Computed values

| Compound | Symmetry | Theory | Remark | Pockels coefficient (r62) [pm/V] | Pockels coefficient (r51) [pm/V] | Pockels coefficient (r21) [pm/V] | Pockels coefficient (r33) [pm/V] |
|---|---|---|---|---|---|---|---|
| AgHgPS4 | Pc | r²SCAN | signs depend on the cell's orientation | 3.46 | 3.24 | 1.98 | 0.26 |